Simulation summary

| Crystal | Space group | System | Theory | Distance from the Ag atom to its nearest neighbour, O (charge -2) [Å] | Displacement of the Ag atom from the lattice site (charge -2) [Å] | Distance from the Ag atom to its nearest neighbour, O (charge -3) [Å] | Displacement of the Ag atom from the lattice site (charge -3) [Å] |
|---|---|---|---|---|---|---|---|
| HfZrO4 | Cmmm | Ag on Hf's site | HSE06 hybrid DFT | 2.15 | 0.00 | 2.24 | 0.03 |